Crystal & Symmetry & Case & Functional & Remark & Result \\
\hline
AuAgPd2In2 & P3m1 & +1% biaxial strain in the (0001) plane & r²SCAN & - & volume 18 Å³ per atom \\
NbSe$_2$Cl$_2$ & - & 2D form, uniaxial strain of +2% in the sheet plane, transverse to the shortest primitive vector, no Poisson relaxation & HSE12 & - & electron effective mass 1.41 electron masses \\
BaTaP$_2$ & R$\bar{3}$m & - & r²SCAN & - & volume 22 Å³ per atom \\
Ni$_3$Pb$_4$ & R$\bar{3}$m & - & SCAN & - & density of states within about 0.2 eV of the Fermi level 0.504 states/eV per atom \\
Sr$_2$Co$_2$O$_5$ & P4/mmm & - & PBEsol+U+SOC & - & magnetic moment 0.7 μB per atom \\
KAlSe$_2$ & I$\bar{4}$2d & - & GGA-PBEsol & without LO-TO splitting & highest zone-center phonon 376 cm⁻¹ \\
C$_4$H$_5$BrAtN$_3$ & P$\bar{1}$ & - & r²SCAN+D3(BJ) & - & volume 14 Å³ per atom \\
MgZnSnAl$_2$ & I4mm & - & PET-OMAD-S (machine-learned potential) & - & elastic constant C44 4.80 GPa; Poisson's ratio (Hill average) 0.417; longitudinal speed of sound in a polycrystal 3.976 km/s; transverse speed of sound in a polycrystal 1.497 km/s; elastic Debye temperature 185.5 K \\
face-centered cubic Ar & - & - & MS1 & doubtful & hole mass (harmonic mean over directions) 2.876 m_e \\
Mo$_4$Co$_3$Pt$_3$ & P3m1 & - & MACE-MPA-0 (machine-learned potential) & - & volume 14 Å³ per atom \\
Li$_6$UO$_6$ & R$\bar{3}$m & under uniaxial strain of +1% in the [1$\bar{1}$00] direction & BEEF-vdW & - & energy relative to the unstrained cell 0.449 meV/atom; uniaxial stress, positive in tension 1.005 GPa \\
La$_2$Ni$_2$In & P4/mbm & - & GGA-PBEsol & - & density of states within about 0.2 eV of the Fermi level 0.657 states/eV per atom \\